Computed values

hexagonal WSi2 (+2.4% biaxial strain in the (0001) plane) was studied in HSEsol, where its calculated band gap equals 0.43 eV. Experiment gives WSi2 (hexagonal, P6222) a band gap of 0.4 eV (film, from temperature dependence of resistivity, resistivity versus temperature).

Within PBE, cubic cesium lithium tungsten oxide CsLiWO4 (space group No. 216) is found to have an energy of formation of -2.29 eV per atom.

InAlPAs (space group Pm) was studied in HSE06@PBE, where its calculated smallest direct gap equals 1.689 eV.

HfTiN2 (space group P4/mmm) (-0.8% uniaxial strain along [110]) was studied in PBE, where its lowest optical phonon at the zone centre (negative if imaginary) equals 201.2 cm⁻¹.

CuAu-ordered Ga0.5Al0.5As (space group No. 115) (-1% biaxial strain in the (001) plane) was studied in GFN1-xTB (tight binding), where its volume equals 22.6 Å³ per atom.

HfTiO4 (space group Pmmn) (at 4 GPa) was studied in PBEsol, where its longest distance from O to its first shell of neighbours equals 2.006 Å and its change in volume equals -2.026 %.

Within PET-OMat-S (machine-learned potential), orthorhombic ordered Sn0.5Ge0.1Si0.4 (space group No. 44) is found to have a lowest optical phonon at the zone centre (negative if imaginary) of 53.02 cm⁻¹.

tetragonal ordered PbS0.5Se0.5 (space group No. 123) was studied in PBE, where its energy of formation equals -0.54 eV per atom.

Within PBE, GaSn (space group Imm2) is found to have an energy of formation of 0.07 eV per atom.

alpha-GaAsO4 (space group No. 152) (+2% biaxial strain in the (0001) plane) was studied in HSE06@PBE, where its calculated smallest direct gap equals 4.946 eV.

Within PBEsol, cubic ordered Mg0.5Zn0.5Al2S4 (space group No. 216) is found to have an energy of formation of -1.15 eV per atom.

ReSnS2Se2 (space group P3m1) (at 1.5 GPa) was studied in SCAN, where its density of states within about 0.2 eV of the Fermi level equals 0.379 states/eV per atom.

orthorhombic barium titanium oxide Ba4Ti3O10 (space group No. 64) (at 6 GPa) was studied in rigid-ion Morse (force field), where its volume equals 13.3 Å³ per atom.

Within PBE, a 2D sheet of GeGaSbTe4 (remark: doubtful) is found to have a work function of 4.96 eV.

orthorhombic magnesium gallium antimonide Mg6GaSb (space group No. 25) was studied in PET-OMAD-S (machine-learned potential), where its energy of formation equals -0.10 eV per atom.

Within PBEsol, hexagonal Cu3S2Se (space group No. 187) (-3% biaxial strain in the (0001) plane) is found to have a calculated band gap of 0.00 eV.

Within PBE, Hg2Nb2O7 pyrochlore (-0.5% biaxial strain in the (001) plane) (remark: doubtful: it includes the strain energy of another functional's geometry) is found to have an energy relative to the unstrained cell of 3.356 meV/atom.

orthorhombic zirconium titanium chromium nitride Zr2Ti2CrN5 (space group No. 71) (+1.5% uniaxial strain along [100]) was studied in PET-OMat-S (machine-learned potential), where its volume equals 10.7 Å³ per atom.

rhombohedral cadmium mercury telluride Cd6HgTe7 (space group No. 160) was studied in PBE+D3 (remark: doubtful: the gap is so narrow that the bands may be inverted), where its hole mass (harmonic mean over directions) equals 0.076 m_e.

tetragonal potassium lanthanum ruthenium oxide KLaRuO4 (space group No. 107) (+3% biaxial strain in the (001) plane) was studied in PBEsol, where its volume equals 13.8 Å³ per atom.

fcc Mg was studied in revPBE (remark: doubtful), where its mean Fermi velocity equals 11.27 10⁵ m/s.

Within PBE, MgB2C2 (space group P-3m1) is found to have an energy of formation of -0.01 eV per atom.

Within PBE, Sn2SbAuTe5 (space group P3m1) is found to have a lattice constant a of 4.376 Å, a lattice constant c of 16.63 Å, a density of 7.190 g/cm³ and a mean distance to the nearest neighbour of 3.032 Å.

orthorhombic ordered TaW0.5Mo0.5C2 (space group No. 38) (+3% biaxial strain in the (010) plane) was studied in PET-OMat-S (machine-learned potential), where its volume equals 11.5 Å³ per atom.